crystal  space group  system  functional  remark  result
RbBa2As5  Cmc2_1, no. 36  H interstitial defect (H(i))  r²SCAN+rVV10, against HSE06's band edges  -  min(E_T − E_V, E_C − E_T) for the deepest defect level 0.29 eV; E_C − E_D 0.58 eV; acceptor ionisation energy (E_A − E_V) 0.29 eV; defect formation energy of interstitial hydrogen in the +1 charge state for E_F at the top of the valence band 1.07 eV
Hg2BeTe3  Cmc2_1, no. 36  Na dopant on a Hg site (Na(Hg))  a hydrogen-like model (on r²SCAN+rVV10's band mass)  a hydrogen-like estimate  min(E_T − E_V, E_C − E_T) for the deepest defect level 0.02 eV; depth of the impurity acceptor level above the top of the valence band 0.02 eV
ε-bismuth sesquioxide  -  Fe interstitial defect (Fe(i))  r²SCAN, against HSE06's band edges  -  min(E_T − E_V, E_C − E_T) for the deepest defect level 1.50 eV
NbSe2Cl2  P-1  As on Se's site  r²SCAN+rVV10, against HSE06's band edges  -  min(E_T − E_V, E_C − E_T) for the deepest defect level 0.75 eV; E_C − E_D 1.76 eV; depth of the impurity acceptor level above the top of the valence band 1.12 eV
In3AlAs4  P-43m, no. 215  H interstitial defect (H(i))  r²SCAN+rVV10, against HSE06's band edges  -  min(E_T − E_V, E_C − E_T) for the deepest defect level 0.23 eV; E_C − E_D 0.23 eV; acceptor ionisation energy (E_A − E_V) 0.81 eV; defect formation energy of interstitial hydrogen in the +1 charge state for E_F at the top of the valence band 1.17 eV
wurtzite-derived Zn3WN4  -  Sn dopant on a W site (Sn(W))  r²SCAN, against HSE06's band edges  -  min(E_T − E_V, E_C − E_T) for the deepest defect level 0.86 eV
GaAl7O12  R-3  Na on Ga's site  r²SCAN, against HSE06's band edges  -  min(E_T − E_V, E_C − E_T) for the deepest defect level 2.47 eV
ScGa3N4  Cm, no. 8  Sc self-interstitial (Sc(i))  r²SCAN, against HSE06's band edges  -  min(E_T − E_V, E_C − E_T) for the deepest defect level 1.16 eV
Bi3AsTe6  R3m  interstitial H  r²SCAN+rVV10, against HSE06's band edges  -  min(E_T − E_V, E_C − E_T) for the deepest defect level 0.29 eV; E_C − E_D 0.29 eV; acceptor ionisation energy (E_A − E_V) 0.36 eV; defect formation energy of interstitial hydrogen in the +1 charge state for E_F at the top of the valence band 0.77 eV
CuZn2GaTe4  I-42m, no. 121  Li dopant on a Zn site (Li(Zn))  a hydrogen-like model (on r²SCAN's band mass)  a hydrogen-like estimate  min(E_T − E_V, E_C − E_T) for the deepest defect level 0.04 eV; depth of the impurity acceptor level above the top of the valence band 0.04 eV
CsDy5S8  C2/m  Dy on Cs's site  r²SCAN+rVV10, against HSE06's band edges  4f levels left out  min(E_T − E_V, E_C − E_T) for the deepest defect level 0.90 eV
Na2HgSiTe4  I-42m, no. 121  Sb dopant on a Te site (Sb(Te))  r²SCAN+rVV10, against HSE06's band edges  -  min(E_T − E_V, E_C − E_T) for the deepest defect level 0.38 eV; E_C − E_D 0.38 eV; acceptor ionisation energy (E_A − E_V) 0.70 eV; defect capture barrier E_b (classical) 0.13 eV; E_peak of the acceptor emission 0.39 eV
4H-SiC  P63mc  B on Si's site  a hydrogen-like model (on r²SCAN's band mass)  a hydrogen-like estimate  min(E_T − E_V, E_C − E_T) for the deepest defect level 0.16 eV; acceptor ionisation energy (E_A − E_V) 0.16 eV
SmBi2O4Br  P4/mmm, no. 123  Pb dopant on a Bi site (Pb(Bi))  r²SCAN, against HSE06's band edges  4f levels left out  min(E_T − E_V, E_C − E_T) for the deepest defect level 0.68 eV; depth of the impurity acceptor level above the top of the valence band 0.68 eV
chalcopyrite BeSnP2  -  Li dopant on a Be site (Li(Be))  r²SCAN, against HSE06's band edges  -  min(E_T − E_V, E_C − E_T) for the deepest defect level 0.07 eV; depth of the impurity acceptor level above the top of the valence band 0.07 eV
zinc-blende GeSi  -  Ga dopant on a Ge site (Ga(Ge))  a hydrogen-like model (on r²SCAN's band mass)  a hydrogen-like estimate  min(E_T − E_V, E_C − E_T) for the deepest defect level 0.03 eV; depth of the impurity acceptor level above the top of the valence band 0.03 eV